First-principles data

r2SCAN+SOC predicts that SrZn3 [Pmmn, #59] has an average DOS within approximately ±0.4 eV of the Fermi level of 0.428 states/eV per atom.

r2SCAN-L predicts that P substituting for C (site 1 of 3) in TiHfCN [P4mm, #99] (sublattice concentration 1/12) has an average DOS within approximately ±0.4 eV of the Fermi level of 0.320 states/eV per atom.

r²SCAN gives a neutral Mo-on-Zr antisite defect (site 2 of 2) in ZrMoN2 [R-3, #148] (48-atom host supercell) an average DOS within approximately ±0.4 eV of the Fermi level of 0.305 states/eV per atom.

HSE predicts that Mo substituting for Pt in L12 Pt3Ag [Pm-3m] (1 in 24) has an average DOS within approximately ±0.4 eV of the Fermi level of 0.569 states/eV per atom.